trigonal HfTaSi<sub>2</sub>C<sub>4</sub> (space group P3m1) | PET-OMat-S (machine-learned potential) | lowest zone-centre optic mode frequency (negative when imaginary): 47.55 cm-1